First-principles data

neptunium(III) iodide (NpI3) (space group No. 63) by HSE06+D3(BJ) => largest local magnetic moment (spin contribution) 3.880 Bohr magnetons
hexagonal Mn3Ge, magnesium substituting for germanium (Mg_Ge), 1 out of 6 by HSE06 (remark: doubtful: it includes the strain energy of another functional's geometry) => substitutional energy 2.16 eV
Ge4Se7O (space group P1) by evGW@r2SCAN => theoretical bandgap energy 2.83 eV
PuAl2 (space group Fd-3m), neutral Pu vacancy, 24-atom cell by AM05 => net μ_spin per cell 5.979 Bohr magnetons, largest local magnetic moment (spin contribution) 5.035 Bohr magnetons
Sn2NbS6 (space group No. 12) by r2SCAN+D3(BJ) => DOS within ~0.2 eV of EF 0.218 states/eV per atom
AgZnGaTe3 (space group Cm) by HSE06 => theoretical minimum direct band gap 0.903 eV
Ru5Mo3 (space group No. 187) by BEEF-vdW (remark: doubtful: it includes the strain energy of another functional's geometry) => E_f 0.06 eV/atom
ordered HfS0.25Se1.75 (space group No. 6), tantalum substituting for hafnium (Ta_Hf) (site 3 of 4), 1 out of 8 by GAM (remark: doubtful) => net μ_spin per cell 1 Bohr magnetons, largest local magnetic moment (spin contribution) 0.485 Bohr magnetons
CaMgAuAl (space group C2/m), (001) surface, 7.6 Å film by TASK => DOS within ~0.2 eV of EF 0.409 states/eV per atom
TlFrCl3, film, in (110) orientation,, thickness ≈ 8 Å, F substituted for the outermost Cl by HSEsol => theoretical bandgap energy 3.03 eV
CuAgAsO4 (space group No. 82) by PBEsol => largest local magnetic moment (spin contribution) 0.496 Bohr magnetons
ordered Ga0.6Al0.4P0.4As0.6 (space group No. 8), neutral arsenic vacancy defect (Vac_As) (next to 3 Al and 1 Ga), supercell size: 30 atoms by r2SCAN => theoretical largest Eg near the Fermi energy 0.577 eV, theoretical E_gap (HOMO-LUMO) 0.232 eV
V2TaTiO6 (space group No. 146), neutral antisite titanium on the vanadium sublattice (Ti_V) (site 2 of 2), supercell size: 40 atoms by r2SCAN (remark: doubtful) => average outward displacement of the defect's nearest neighbors -0.033 Å, largest atomic shift in the host crystal 0.051 Å
ordered In0.25Ga0.625Al0.125P (space group No. 156), neutral gallium vacancy defect (Vac_Ga) (site 4 of 5), supercell size: 48 atoms by AM05 (remark: doubtful) => net μ_spin per cell 1 Bohr magnetons
Cr2W6V3, film, in (110) orientation,, around 8 Å in thickness, indices relative to the ordered structure's axes, outermost Cr exchanged for Mo by HISS => theoretical bandgap energy 0.00 eV
Al3In4As6Sb (space group No. 8), neutral arsenic vacancy defect (Vac_As) (site 3 of 6), supercell size: 42 atoms by N12-SX (remark: doubtful: the moment doesn't fit the electron count, so bands are partly filled on this k-mesh) => theoretical E_gap (HOMO-LUMO) 0.000 eV, net μ_spin per cell 0.500 Bohr magnetons, largest local magnetic moment (spin contribution) 0.087 Bohr magnetons
Ta5Pd (space group Cmmm), (010) surface, 13.5 Å film by BEEF-vdW => DOS within ~0.2 eV of EF 1.115 states/eV per atom
AlSiTe (space group R-3m) by EV93 => average electron effective mass 0.47 m0
NaAgZn2In2S6 (space group Pm) by r2SCAN => theoretical bandgap energy 1.06 eV
CoRh5 (space group No. 164), (10-10) slab, t_film = 9.2 Å by PET-OMat-S (machine-learned potential) => specific surface energy 2.26 J/m^2
Ti3In (space group Pm-3n), neutral Ti-on-In antisite, 32-atom cell, In-rich by LDA (remark: doubtful: it includes the strain energy of another functional's geometry) => formation energy E_f 1.22 eV
Zn10AuPt4 (space group No. 12), neutral native zinc interstitial (Zn_i), supercell size: 45 atoms by r2SCAN => largest atomic shift in the host crystal 0.314 Å
ordered In0.25Al0.75As0.5Sb0.5 (space group No. 160), (11-20) slab, t_film = 10.6 Å by PBEsol => ionisation energy 4.95 eV
SnPdLu (space group No. 157), neutral tin vacancy defect (Vac_Sn), 27-site supercell, all Δμ = 0 relative to the elemental phases by r2SCAN+SOC (remark: doubtful: it includes the strain energy of another functional's geometry) => formation energy E_f 2.22 eV
BeMg7C16 (space group No. 8), short dopant–dopant distance by HISS => theoretical largest Eg near the Fermi energy 4.259 eV, theoretical E_gap (HOMO-LUMO) 4.259 eV
FeZrSb (space group No. 186), (11-20) slab, t_film = 6.5 Å by PBEsol => DOS within ~0.2 eV of EF 0.871 states/eV per atom, spin polarization around the Fermi energy -52.39 %, largest local magnetic moment (spin contribution) 2.154 Bohr magnetons
ScAlTa2O8 (space group Cmmm), (100) surface, 9.7 Å film by HSE06 => theoretical minimum direct band gap 1.585 eV
SrCuMnSe3 (space group P21/m), (010) surface, 7.8 Å film by BEEF-vdW => DOS within ~0.2 eV of EF 0.309 states/eV per atom, spin polarization around the Fermi energy 99.96 %, largest local magnetic moment (spin contribution) 3.629 Bohr magnetons
AgPd2Hf (space group No. 123), (110) slab, t_film = 9.6 Å by r2SCAN+SOC => theoretical bandgap energy 0.00 eV
Ir3ZnGa2 (space group P4/mmm) by TM => DOS within ~0.2 eV of EF 0.183 states/eV per atom
ordered inverse spinel dimagnesium titanate, molybdenum substituting for titanium (Mo_Ti), 1 out of 4 by r2SCAN => net μ_spin per cell 1.996 Bohr magnetons, largest local magnetic moment (spin contribution) 1.616 Bohr magnetons
Ga4Au3CuSc4 (space group No. 6) by TM => DOS within ~0.4 eV of EF 0.539 states/eV per atom